{"formula": "Al2Zn9Ba3", "sg": "Immm, orthorhombic", "xc": "DFT-r2SCAN", "shear modulus [GPa]": 17.9, "Young's modulus [GPa]": 46.6, "Poisson ratio": 0.30, "density [g/cm³]": 5.46, "hydrostatic bulk modulus [GPa]": 34.7, "universal anisotropy index": 2.2}
{"formula": "Al2RhCr", "sg": "Fm-3m, cubic", "xc": "r2SCAN + spin-orbit coupling", "orbital moments (spins along a, Rh) [μB]": -0.002, "orbital moments (spins along a, Al) [μB]": 0.002}